With PET-OMat-S (machine-learned potential), we obtain for a neutral V_N center in a sheet of BN (boron nitride) (32-site supercell, μ_N at the N-rich limit) a ΔE_f of 6.9 eV.
With optB88-vdW, we obtain for the (100) surface of LaIrGe3 (space group I4mm) (4.4 Å film) (remark: doubtful) a N(E) within ~0.2 eV of E_F of 0.654 states/eV per atom.
With DFT (LDA), we obtain for the In2AlAsSb2(010) surface (space group No. 44) (6.6 Å thick film) an electron affinity of 4.9 eV.
Calculations on the silver perrhenate scheelite(001) surface (11.6 Å thick film) with DFT (r2SCAN) yield a computed VBM–CBM gap of 2.5 eV.
With MACE-MPA-0 (machine-learned potential), we obtain for the (100) surface of LiFeAs (space group P4/nmm) (7.6 Å film) a surface energy of 1.0 J/m².
Calculations on a 2D sheet of ordered W0.25Mo0.75S2 (space group No. 6) (thickness of 2 layers) with PBE+D3(BJ) (remark: doubtful) yield an electron affinity of 4.1 eV.
With PET-MAD-S 1.6 (machine-learned potential), we obtain for Ca2AgZn (space group Amm2) a minimum optical phonon frequency ω_min at the Γ point (imaginary modes negative) of 97.08 cm⁻¹.
With DFT (r2SCAN), we obtain for rocksalt lead(II) telluride a highest zone-center phonon frequency of the computed cell of 71.10 cm⁻¹.
Calculations on the wurtzite gallium(III) nitride(10-10) surface (space group No. 186) (11.0 Å thick film) with DFT-PBE (remark: doubtful: it includes the strain energy of another functional's geometry) yield a surface energy of 1.8 J/m².
With r2SCAN+D3(BJ), we obtain for a sheet of 3R-WS2 (space group R3m) (2 layers) (remark: doubtful) an electron affinity of 4.0 eV.
With HSE06@PBE, we obtain for the ordered Ga0.75Al0.25N(11-20) surface (space group No. 156) (6.3 Å thick film) a VBM depth below vacuum of 6.8 eV.
With DFT (LDA), we obtain for YCuCoP2 (space group No. 119) a computed VBM–CBM gap of 0.0 eV.